| formula | symmetry | functional | shear modulus G [GPa] | elastic modulus [GPa] |
|---|---|---|---|---|
| SiPF7 | Pmn21 | r2SCAN+rVV10 | 4 | 10 |
| NbTiO3N | P21/c | r2SCAN meta-GGA | 103 | 262 |